With r²SCAN+rVV10, we obtain for the reaction Al-O + H2 → Al-H + H-O of one molecule with one Al-O bond in amorphous Zr2Al2O7 (at one 1.81 Å bond picked for a low product, with the attacked Al bonded to 5 O, and the leaving O to 2 Al and 1 Zr at angles of 104° and 136° to the bond) (remark: a learned potential made the glass) a calculated gap of the cell at Γ (before the molecule comes) of 4.17 eV and a calculated gap of the cell at Γ (with the molecule beside it, before it reacts) of 4.21 eV. Calculations on the reaction Si-H + HBr → Si-Br + H2 of one molecule with one Si-H bond in amorphous silicon nitride with excess silicon and 13 at.% incorporated H (SiN:H, simulated as Si₅₂N₅₆H₁₆) (at one 1.48 Å Si–H bond selected for a low transition-state energy, attacked Si coordinated by 1 H and 3 N, leaving H by 1 Si) with PBE0-D3(BJ) on r²SCAN+rVV10 geometries (remark: the glass is a bond-switching model) yield a calculated gap of the cell at Γ (before the molecule comes) of 4.08 eV, a calculated gap of the cell at Γ (with the molecule beside it, before it reacts) of 4.08 eV, a calculated gap of the cell at Γ (at the transition state) of 4.00 eV and a calculated gap of the cell at Γ (in the product) of 4.05 eV. With PBE0-D3(BJ) on r²SCAN+rVV10 geometries, we obtain for the reaction Si-O + HCl → Si-Cl + H-O of one molecule with one Si-O bond in non-crystalline Si₄O₅N₂ (scission of a representative 1.64 Å bond, with 3 O and 1 N around the attacked silicon and 2 Si subtending 117° at the leaving oxygen) (remark: a learned potential made the glass) a calculated gap of the cell at Γ (before the molecule comes) of 5.80 eV, a calculated gap of the cell at Γ (with the molecule beside it, before it reacts) of 5.80 eV, a calculated gap of the cell at Γ (at the transition state) of 5.78 eV and a calculated gap of the cell at Γ (in the product) of 5.93 eV. With PBE0-D3(BJ) on r²SCAN+rVV10 geometries, we obtain for the reaction Si-C + CH3OH → Si-OCH3 + H-C of one molecule with one Si-C bond in amorphous silicon oxycarbide with 9% C and no H (modelled as Si42C10O64) (at one 1.97 Å bond picked for a low product, with the attacked Si bonded to 3 O and 1 C, and the leaving C to 4 Si at angles of 100°, 110° and 111° to the bond) (remark: the glass is a bond-switching model; the highest of 3 saddles; the H passes by way of another atom; a higher saddle may lie on the way) a calculated gap of the cell at Γ (at the transition state) of 6.64 eV. Calculations on the reaction Zn-O + H2S → Zn-SH + H-O of one molecule with one Zn-O bond in non-crystalline InGaZnO₄ (at one 2.06 Å bond picked as typical, with the attacked Zn bonded to 5 O, and the leaving O to 1 Ga, 1 Zn and 2 In at angles of 95°, 104° and 125° to the bond) with PBE0-D3(BJ) on r²SCAN+rVV10 geometries (remark: a learned potential made the glass; the molecule falls apart with no barrier) yield a calculated gap of the cell at Γ (in the product) of 3.17 eV. With r²SCAN+rVV10, we obtain for the reaction Mg-O + NH3 → Mg-NH2 + H-O of one molecule with one Mg-O bond in non-crystalline CaMgSi₂O₆ (representative site with a 1.99 Å Mg–O bond, target Mg bound to 5 O, leaving O bound to 1 Si, 1 Mg and 1 Ca inclined at 101° and 114° to the bond) (remark: a learned potential made the glass; the product is barely a minimum) a calculated gap of the cell at Γ (at the transition state) of 4.24 eV and a calculated gap of the cell at Γ (in the product) of 4.09 eV. Calculations on the reaction B-N + HBr → B-Br + H-N of one molecule with one B-N bond in H-containing amorphous SiBCN (8 at.% H, simulated as Si₂₈B₂₄N₅₄C₈H₁₀) (at a 1.43 Å bond chosen as representative, where the B under attack is bound to 2 N and 1 C and the departing N to 2 B and 1 Si, that N having back bonds at 107° and 120° to the bond) with PBE0-D3(BJ) on r²SCAN+rVV10 geometries (remark: the glass is a bond-switching model; this glass's gap and easiest reactions may be those of defects) yield a calculated gap of the cell at Γ (before the molecule comes) of 3.82 eV and a calculated gap of the cell at Γ (with the molecule beside it, before it reacts) of 3.82 eV. Calculations on the reaction Si-O + H2S → Si-SH + H-O of one molecule with one Si-O bond in non-crystalline Si₂N₂O (scission of a representative 1.61 Å bond, with 1 O and 3 N around the attacked silicon and 2 Si subtending 163° at the leaving oxygen) with PBE0-D3(BJ) on r²SCAN+rVV10 geometries (remark: a learned potential made the glass) yield a calculated gap of the cell at Γ (before the molecule comes) of 5.38 eV, a calculated gap of the cell at Γ (with the molecule beside it, before it reacts) of 5.41 eV and a calculated gap of the cell at Γ (in the product) of 5.20 eV. Calculations on the reaction Sn-O + HF → Sn-F + H-O of one molecule with one Sn-O bond in non-crystalline ZnSnO₃ (attack at Sn with 5 O nearest neighbors, breaking a typical 1.96 Å bond to O, which has 1 Sn and 2 Zn neighbors and bond angles of 110° and 112° with that bond) with PBE0-D3(BJ) on r²SCAN+rVV10 geometries (remark: a learned potential made the glass; the molecule falls apart with no barrier; the attacked bond doesn't fully break) yield a calculated gap of the cell at Γ (in the product) of 3.22 eV. Calculations on the reaction Ge-Ge + HCl → Ge-Cl + H-Ge of one molecule with one Ge-Ge bond in non-crystalline GeSe (at one typical 2.5 Å bond, attacked Ge bonded to 3 Se and 1 Ge, leaving Ge bonded to 4 Ge at 82°, 107° and 112° to the bond) with PBE0-D3(BJ) on r²SCAN+rVV10 geometries (remark: a learned potential made the glass) yield a calculated gap of the cell at Γ (before the molecule comes) of 1.97 eV, a calculated gap of the cell at Γ (with the molecule beside it, before it reacts) of 1.94 eV, a calculated gap of the cell at Γ (at the transition state) of 1.80 eV and a calculated gap of the cell at Γ (in the product) of 2.17 eV. With PBE0-D3(BJ) on r²SCAN+rVV10 geometries, we obtain for the reaction Si-Si + HBr → Si-Br + H-Si of one molecule with one Si-Si bond in non-crystalline SiOₓ of composition x = 1.75 (Si₄₀O₇₀ cell) (at one 2.32 Å Si–Si bond selected for a low-lying TS, attacked centre linked to 3 O and 1 Si, leaving centre to 3 O and 1 Si with its back bonds at 104°, 114° and 115° to that bond) (remark: the glass is a bond-switching model) a calculated gap of the cell at Γ (before the molecule comes) of 6.54 eV, a calculated gap of the cell at Γ (with the molecule beside it, before it reacts) of 6.53 eV, a calculated gap of the cell at Γ (at the transition state) of 6.18 eV and a calculated gap of the cell at Γ (in the product) of 6.21 eV. Calculations on the reaction Si-O + H2 → Si-H + H-O of one molecule with one Si-O bond in non-crystalline Al₂SiO₅ (attack at Si with 4 O nearest neighbors, breaking a typical 1.64 Å bond to O, which has 1 Si and 2 Al neighbors and bond angles of 128° and 132° with that bond) with PBE0-D3(BJ) on r²SCAN+rVV10 geometries (remark: a learned potential made the glass) yield a calculated gap of the cell at Γ (before the molecule comes) of 6.51 eV, a calculated gap of the cell at Γ (with the molecule beside it, before it reacts) of 6.62 eV, a calculated gap of the cell at Γ (at the transition state) of 6.61 eV and a calculated gap of the cell at Γ (in the product) of 6.64 eV.